Compound  Space group  Case  Theory  Remark  ¹⁷⁷Hf Fermi contact hyperfine interaction [MHz]  ¹⁷⁷Hf dipolar HFC A<sub>dip</sub> (A∥ = A<sub>iso</sub> + 2A_dip) [MHz]
monoclinic HfO<sub>2</sub>  P2<sub>1</sub>/c, #14  point defect C<sub>O</sub>, charge +1, spin 1/2, on the O site with 3 Hf at a mean 2.08 Å, about C1 symmetry, nucleus: Hf with 6 O at 2.07 to 2.25 Å and 1 C at 2.20 Å, 2.2 Å from the atom with the most spin  PBEsol on HSE06 geometries  the isotropic part lacks core polarization  -11.9  1.78